First-principles data

According to PBEsol, stannite CuMn2InSe4 (+1% uniaxial strain along [110]) has a hole conductivity effective mass (directional harmonic mean) of 2.772 m_0, a highest spin moment of any atom of 4.006 μ_B, an E_strained − E_unstrained of 0.345 meV/atom and a uniaxial normal stress (compression negative) of 0.474 GPa. At the SevenNet-l3i5 (machine-learned potential) level, Pb2Hg2S3Te (space group Pmmm) shows a heat of formation of -0.24 eV/atom. At the PBEsol level, orthorhombic CoNiCu3 (space group Imm2) shows a heat of formation of 0.06 eV/atom. According to HSE06+D3(BJ), trigonal Mo3S4Se2 (space group P3m1) has a computed band gap E_g of 1.23 eV. At the AM05 level, KScTe2 (space group R-3m) (remark: without LO-TO splitting) shows a maximum zone-center phonon frequency (no LO-TO splitting) of 234 cm⁻¹. According to PBEsol, Y3PSb2 (space group P-3m1) (+1.5% biaxial strain in the (0001) plane) has a mean atomic volume of 26.6 Å^3/atom. At the HSE06 level, tetragonal Li5PO (space group P4/mmm) shows a mean atomic volume of 10.9 Å^3/atom. At the optPBE-vdW level, NiAg2Sn3 (space group P3m1) shows a heat of formation of 0.15 eV/atom. At the r2SCAN+D3(BJ) level, monoclinic HfZrSn2S8 (space group P2/m) shows a mean atomic volume of 22.9 Å^3/atom. At the PET-OMat-S (machine-learned potential) level, tetragonal FeCoPd6 (space group P4/mmm) shows an elastic tensor component C44 of 89.65 GPa, a Poisson's ratio ν_H in the Hill approximation of 0.308, a longitudinal acoustic velocity (polycrystalline average) of 4.611 km s⁻¹, a transverse elastic wave velocity in the polycrystal of 2.429 km s⁻¹ and a Debye temperature from elastic constants of 331.1 K. According to MACE-MPA-0 (machine-learned potential), trigonal Sn4Pb2STe5 (space group P3m1) (-1.5% uniaxial strain along [11-20]) has a mean atomic volume of 32.3 Å^3/atom. According to MACE-MPA-0 (machine-learned potential), orthorhombic GeSiO4 (space group Cmmm) has a mean atomic volume of 8.9 Å^3/atom.